Task: estimate the rev-vdW-DF2 result for tin(II) iodide (R-3m, no. 166) (remark: without LO-TO splitting).
Answer: top zone-centre optical mode 135 cm-1